Simulation summary

A Co atom (bonded to 7 C, and to Hf of the surface) of intact adsorbed CoCp(CO)2 on pristine monoclinic HfO₂(-111) (0.76 nm⁻² coverage) was studied in r2SCAN ΔSCF on r2SCAN+rVV10 geometries (remark: not checked against measurements; less sure for a transition metal in a compound), where its core-level Co 2p3/2 binding-energy shift (relative to Co bonded to 7 C in gaseous CoCp(CO)2) equals -1.14 eV, its initial-state part of the Co 2p3/2 shift (relative to Co bonded to 7 C in gaseous CoCp(CO)2) equals 0.29 eV and its final-state (screening) part of the Co 2p3/2 shift (relative to Co bonded to 7 C in gaseous CoCp(CO)2) equals -1.43 eV.

A surface Co atom (bonded to 7 Si, and to Hf of the adsorbate; 0.6 Å below the adsorbate-free surface's top heavy atom; one of 3 alike) beside intact adsorbed HfCp(NMe2)3 on clean CoSi₂(111) with the surface stacking sequence Si/Co/Si (0.91 nm⁻² coverage) was studied in RPBE ΔSCF on r2SCAN+rVV10 geometries (remark: its lab check passed, but had no case like this; partly dissociated, with a bond stretched by over 18%), where its core-level Co 2p3/2 binding-energy shift (relative to the substrate's own line) equals -0.15 eV.